Compound; Case; Theory; Remark; Optical dielectric constant along the a axis; Optical dielectric constant along the b axis; ε^∞_cc
rock-salt CaO supercell with 8 of its 16 Ca atoms replaced by Ba; space group P1, single quasi-random configuration, relaxed stress-free cell, referred to pseudocubic axes a ≤ b ≤ c; LDA; the same calculation in PBEsol on the r2SCAN+rVV10 structure missed its lab check; 4.28; 4.30; 4.27
(Sc, Nb) co-doped BaZrO₃ perovskite (1 Sc and 1 Nb on Zr sites per 8 f.u.); most favorable arrangement found, cell and ions relaxed, space group C2/m, referred to pseudo-cubic axes a ≤ b ≤ c; PBEsol on r2SCAN+rVV10 geometries; "this method missed its lab check; its symmetry isn't settled"; 5.03; 5.03; 5.01
TiO₂:In,P (rutile, 1 In_Ti + 1 P_Ti in 16 f.u.); most stable ordering identified (Cm), optimized at zero stress, undistorted rutile axes labeled so that a ≤ b; LDA; the same calculation in PBEsol on the r2SCAN+rVV10 structure missed its lab check; 6.79; 6.79; 8.12
anatase-phase TiO₂/SiO₂ superlattice with (001) interfaces; alternating 5 and 1 cation layers, stress-free, space group I4̄m2, axes of the ideal anatase cell with a ≤ b; PBEsol; "the same calculation in PBEsol on the r2SCAN+rVV10 structure missed its lab check; functionals give different space groups"; 6.21; 6.21; 5.82